Calculated properties

rev-vdW-DF2 predicts that H2O adsorbed on (10-15)-oriented ruthenium after prior adsorption of 1.8 C₅H₅ groups per nm² (A = 1.69 nm²) (remark: this method missed its lab check on clean surfaces; the clean surface's cell may differ in width) has a ΔΔE_ads vs. clean surface (positive = weaker binding) of 0.16 eV.

optB88-vdW//rev-vdW-DF2 predicts that HCO adsorbed on Mo(321) precovered with 2.4 (Cp) per nm² (1.67 nm² cell) (remark: the same calculation in rev-vdW-DF2 missed its lab check on clean surfaces; the layer rearranges into a lower form than its reference; the clean surface's cell may differ in width) has a ΔΔE_ads vs. clean surface (positive = weaker binding) of 0.11 eV.